According to PBE, the (110) facet of TiN (film thickness 10.4 Å) (remark: doubtful: it includes the strain energy of another functional's geometry) has a surface energy per unit area of 2.66 J m-2.
At the PBE level, the (11-20) facet of Mn2NiAuSb2 (R3m) (film thickness 6.4 Å) (remark: doubtful: it includes the strain energy of another functional's geometry) shows a surface energy per unit area of 0.96 J m-2.
At the LDA (VWN) level, the (010) surface of TiSi (Cmmm) (8.3 Å film) (remark: doubtful: it includes the strain energy of another functional's geometry) shows a surface energy per unit area of 1.50 J m-2.
At the LDA level, the (11-20) facet of ordered Ga0.5Al0.5N (R3m) (film thickness 7.8 Å) (remark: doubtful: it includes the strain energy of another functional's geometry) shows a surface energy per unit area of 2.34 J m-2.
According to PBEsol, the (100) facet of ordered W0.5Mo0.5 (Cmmm) (film thickness 9.4 Å) has a surface energy per unit area of 3.97 J m-2.
At the non-SCC DFTB (tight binding) level, the (110) facet of stishovite (SiO2) (film thickness 12.0 Å) shows a surface energy per unit area of 0.66 J m-2. Experiment gives SiO2 (amorphous) a mean surface energy of 0.259 J/m² (296 K, surface enthalpy, dried precipitated silica gel, heat of solution calorimetry).
At the PBE level, the (110) surface of MoNiSi (F-43m) (5.9 Å film) shows a surface energy per unit area of 1.73 J m-2.
According to r2SCAN, the (110) facet of c-BAs (film thickness 11.8 Å) has a surface energy per unit area of 1.60 J m-2.
According to PBEsol+D3(BJ), the (100) facet of In2GaP3 (I-4m2) (film thickness 8.1 Å) (remark: doubtful: it includes the strain energy of another functional's geometry) has a surface energy per unit area of 1.00 J m-2.
According to PW91, the (11-20) facet of Pb3Ge2Si (P3m1) (film thickness 4.5 Å) has a surface energy per unit area of 0.45 J m-2.
At the PET-MAD-S 1.6 (machine-learned potential) level, the (100) surface of RhCuAl4 (I422) (9.0 Å film) shows a surface energy per unit area of 1.69 J m-2.
According to PET-OMat-S (machine-learned potential), the (10-10) facet of Mg5In (P-62m) (film thickness 19.2 Å) has a surface energy per unit area of 0.66 J m-2.
At the r2SCAN level, the (100) surface of Sn2SSe (Pmn21) (8.2 Å film) (remark: doubtful: it includes the strain energy of another functional's geometry) shows a surface energy per unit area of 0.37 J m-2.
According to PBE, the (110) facet of TiCrN2 (P4/mmm) (film thickness 8.4 Å) has a surface energy per unit area of 1.15 J m-2.
According to PET-OMat-S (machine-learned potential), the (110) facet of ordered SrSe0.5S0.5 (P4/mmm) (film thickness 6.2 Å) has a surface energy per unit area of 0.34 J m-2.
At the PW91 level, the (11-20) facet of PtSeTe (P3m1) (film thickness 9.8 Å) (remark: doubtful: it includes the strain energy of another functional's geometry) shows a surface energy per unit area of 0.89 J m-2.
At the LDA level, the (100) facet of ordered Mg0.6Zn0.4O (C2/m) (film thickness 17.3 Å) (remark: doubtful: it includes the strain energy of another functional's geometry) shows a surface energy per unit area of 3.10 J m-2.
According to PBEsol, the (010) facet of marcasite-type RuSb2 (Pnnm) (film thickness 6.7 Å) has a surface energy per unit area of 1.28 J m-2.
According to PBEsol, the (10-10) facet of ordered Hf0.5Zr0.5C (R-3m) (film thickness 5.7 Å) has a surface energy per unit area of 4.04 J m-2.
At the PBE+D4 level, the (110) facet of B2 KCl (Pm-3m) (film thickness 10.9 Å) shows a surface energy per unit area of 0.27 J m-2. Measurements on KCl (Fm-3m) find a surface energy of 0.11 J/m² (298 K).
According to PBE, the (110) facet of Ta3Mo3N4 (P4mm) (film thickness 4.3 Å) has a surface energy per unit area of 1.92 J m-2.
According to rev-vdW-DF2, the (001) facet of ordered NiGe0.5Si0.5 (P21/m) (film thickness 17.0 Å) (remark: doubtful: it includes the strain energy of another functional's geometry) has a surface energy per unit area of 1.60 J m-2.
According to PBE, the (010) facet of Ta2O5 (Cmmm) (film thickness 19.7 Å) has a surface energy per unit area of 0.61 J m-2.
At the vdW-DF-cx level, the (100) surface of CdZn4Se5 (I-4m2) (8.1 Å film) (remark: doubtful: it includes the strain energy of another functional's geometry) shows a surface energy per unit area of 0.53 J m-2.
At the MACE-MPA-0 (machine-learned potential) level, the (10-10) facet of MoAl5 (P6322) (film thickness 8.5 Å) shows a surface energy per unit area of 1.93 J m-2.
At the r2SCAN level, the (010) facet of Zr3CN2 (Immm) (film thickness 6.9 Å) (remark: doubtful: it includes the strain energy of another functional's geometry) shows a surface energy per unit area of 1.58 J m-2.
At the PBEsol level, the (110) facet of NiCu (Pm-3m) (film thickness 11.8 Å) shows a surface energy per unit area of 2.03 J m-2.
At the LDA level, the (110) facet of inverse Heusler Mn2CoSi (film thickness 4.0 Å) (remark: doubtful: it includes the strain energy of another functional's geometry) shows a surface energy per unit area of 2.86 J m-2.
According to r2SCAN, the (100) facet of PdNiGeSi (Pmn21) (film thickness 5.0 Å) (remark: doubtful: it includes the strain energy of another functional's geometry) has a surface energy per unit area of 1.30 J m-2.
At the PBE level, the (11-20) facet of MoRu (P-6m2) (film thickness 6.9 Å) (remark: doubtful: it includes the strain energy of another functional's geometry) shows a surface energy per unit area of 2.63 J m-2.
According to PBE, the (11-20) surface of Nb3VC2N2 (P-6m2) (9.1 Å film) has a surface energy per unit area of 1.65 J m-2.
At the LDA level, the (10-10) facet of hcp Zr (film thickness 11.0 Å) shows a surface energy per unit area of 1.91 J m-2. When Zr (α (hcp), P63/mmc) is measured, the mean surface energy is 1.9 J/m².